Computed values

| Formula | Space group | Method | Mass density [g/cm³] | Formation energy with respect to competing phases [meV per atom] | Fermi-level density of states [per eV per atom] |
|---|---|---|---|---|---|
| lanthanum niobium oxide (La2NbO4) | Cm | DFT-r2SCAN | 6.61 | 99 | 0.11 |